Computed values

r²SCAN+rVV10 predicts that AuPdZr (space group Fdd2) has a ΔHf of -0.66 eV per atom. r²SCAN+rVV10 predicts that IrB2 (iridium diboride) (space group Pmmn) has a ΔHf of -0.11 eV per atom. r²SCAN gives GaCa6AsO2 (space group Fm-3m) a ΔHf of -1.75 eV per atom. r²SCAN+rVV10 predicts that olivine-type SnMg2Se4 has a ΔHf of -1.02 eV per atom.